Computed values

Task: estimate the optB88-vdW result for PtReHf$_2$ (P4/mmm).
Answer: bulk modulus 196 GPa